Simulation summary

N12 predicts that Al$_{7}$Ag$_{3}$Y$_{3}$Ge (P$\bar{1}$) (middle pair) (remark: doubtful: it includes the strain energy of another functional's geometry) has an interaction energy of the pair (negative for attraction) of -0.012 eV.
r2SCAN predicts that the (11$\bar{2}$0) surface of rosiaite-type manganese antimonate (5.2 Å film) (remark: doubtful: the cell's symmetry or starting geometry may have kept it from a lower structure) has a net magnetic moment of 0.3 μB/atom.
r2SCAN predicts that the neutral boron vacancy (VB) in Rh$_{3}$ScB$_{2}$ (P6/mmm) (36-atom cell) has a mean outward shift of the defect site's first shell of neighbours of 0.071 Å and a largest shift of a host atom of 0.201 Å.
HSE03 gives the (100) surface of YbAu2Si2 (I4/mmm) (6.4 Å film) a work function of 4.3 eV.
B3LYP predicts that Mg4Zn4SeTe7 (Pmm2) has a shear modulus (Hill average) of 18.83 GPa, a Young's modulus (Hill average) of 48.65 GPa, a highest zone-centre vibration of the computed cell of 295.1 cm⁻¹, a Poisson's ratio (Hill average) of 0.292, a longitudinal speed of sound in a polycrystal of 3.830 km/s and a transverse speed of sound in a polycrystal of 2.077 km/s.
optB88-vdW predicts that a tantalum atom occupying a niobium lattice site (TaNb) (site 1 of 2) in WNb$_{2}$ZrN$_{4}$ (P3m1) (1 in 8) has a density of states within about 0.4 eV of the Fermi level of 0.312 states/eV per atom.
PBEsol gives an antimony atom occupying a nickel lattice site (SbNi) (site 2 of 2) in α-nickel molybdate (C2/m) (1 in 4) a substitution energy of 0.8 eV.
r2SCAN predicts that the (100) surface of Pd$_{7}$Ti$_{3}$ (C2/m) (20.6 Å film) has a mean distance to the nearest neighbour of 2.641 Å, a distance between the film's outermost nuclei of 19.07 Å and a shortest distance between two atoms of 2.477 Å.